{"compound": "SiHCl₃ on 4H-SiC(0001) terminated by one H atom per surface Si atom", "system": "intact molecule, surface coverage 1.02 nm^-2", "method": "r2SCAN+rVV10", "shortest non-bonded adsorbate Cl to surface H distance [Å]": 3.15, "largest Δr(Si–Cl) upon adsorption [Å]": 0.001, "largest Δr(Si–H) upon adsorption [Å]": 0.001}